Computed values

tetragonal Sr₂TeH₂ in I4/mmm (in the Ca₂TeH₂ lattice) was studied in HSE06, where its calculated Eg^dir equals 2.523 eV.
Within PBE0, Y3Sc2Ga2N7 in R-3m (on the lattice of Y3Sc2Al2N7) is found to have a calculated Eg^dir of 2.573 eV.
tetragonal MgAg₂TiSe₄ in I4̄ (shear strain of +0.75% between the [110] and [001] directions) was studied in HSE06, where its calculated Eg^dir equals 2.383 eV.
Within GW (G₀W₀@HSE06), tetragonal Mg₂GeO₄ in I4̄2m is found to have a calculated Eg^dir of 7.124 eV. In the lab, Mg2GeO4 (spinel, Fd-3m) shows an optical gap of 5.1 eV (film, spectroscopic ellipsometry).
orthorhombic ordered In₀.₂₅Al₀.₇₅As₀.₂₅Sb₀.₇₅ in Amm2 was studied in HISS+SOC, where its calculated Eg^dir equals 1.082 eV.
HfPb2GeO8 in Immm (on the lattice of HfSn2GeO8) was studied in HSE06, where its calculated Eg^dir equals 2.537 eV.
Within HSE06, monoclinic Cu₂ZnSiS₂Te₂ in C2 (under biaxial strain of +1.5% in the (001) plane) is found to have a calculated Eg^dir of 1.759 eV, an energy relative to the unstrained structure of 2.986 meV/atom and a mean in-plane normal stress in the tension-positive convention of 1.410 GPa.
rhombohedral ordered Mg₀.₅Hg₀.₅S₀.₇₅Se₀.₂₅ in R3m (in the Mg₂Cd₂S₃Se lattice) was studied in HSE06, where its calculated Eg^dir equals 1.137 eV.
Within r2SCAN+rVV10, Zn2SiGeSe6 in R3 (-1.5% uniaxial strain along [0001]) is found to have a calculated Eg^dir of 0.724 eV.
Within r²SCAN, rhombohedral Sc₂YAl₂N₅ in R3m (under biaxial strain of -1.5% in the (0001) plane) is found to have a calculated Eg^dir of 1.349 eV.
rhombohedral ordered SnS₀.₂₅Se₀.₂₅Te₀.₅ in R3m was studied in HSE06, where its calculated Eg^dir equals 0.392 eV.
monoclinic ordered AgAlSe₁.₅Te₀.₅ in C2 (under biaxial strain of -1% in the (001) plane) was studied in optB86b-vdW, where its calculated Eg^dir equals 1.161 eV.
orthorhombic Fr₂LiTl₃Cl₆ in Amm2 was studied in HISS+SOC, where its calculated Eg^dir equals 3.786 eV.
cubic Ba₂ZrPbO₆ in Fm3̄m ([111] axis strained by +1%, remaining dimensions unchanged) was studied in WC, where its calculated Eg^dir equals 2.338 eV.
Within r²SCAN, trigonal CsScGeBr₆ in P312 (shear strain of +1.5% between the [112̄0] and [0001] directions) is found to have a calculated Eg^dir of 3.047 eV.
In2AlGaAs2Sb2 in Pm was studied in GW (G₀W₀@r2SCAN), where its calculated Eg^dir equals 0.614 eV.